Calculated properties

Formula  System  Functional  Remark  Fermi level position above the Si₀.₂₅Ge₀.₇₅ VBM where the stable charge state changes between 0 and -1 [eV]  Fermi level position above the Si₀.₂₅Ge₀.₇₅ VBM where the stable charge state changes between -1 and -2 [eV]
a Ge vacancy near the interface of SiO2 on relaxed Si0.25Ge0.75(001)  2.1 Å into the Si0.25Ge0.75 from interface 2, at a site bonded to 2 Ge + 2 Si  HISS  one site in one model; the carrier is trapped on other atoms nearby; not converged with the cell's size; the same calculation in HSE06 missed its lab check  0.25  0.80